Calculated properties

Calculations on the etch step (*O)2SiF2 + HF(g) + HF(g) → (*O)SiF3 + *OH + HF(g) (HF breaking the Si-O back bond, with a second HF as the proton's relay; once the site has reacted with 1 HF) on amorphous SiO₂ with a surface OH concentration of 4.1 × 10¹⁴ cm⁻² (site with one Si atom initially bonded to two F (1.57, 1.57 Å) and two O (1.61, 1.61 Å), 1.45 nm² surface cell) with rev-vdW-DF2//r2SCAN+rVV10 (remark: not checked against measurements; one patch of a glass that a learned potential made; one site of one small amorphous model; the surface is metastable, as it has a lower form) yield a total co-adsorption energy of the two molecules in the initial state, negative for binding of -1.19 eV, a ΔEr from isolated reactants to desorbed products of -0.50 eV, a reaction energy from the separated reactants to the separated products, at the best site found of -0.58 eV, an E(adsorbed products) − E(separated reactants) of -0.82 eV and a ΔE_des of the gaseous product of 0.31 eV.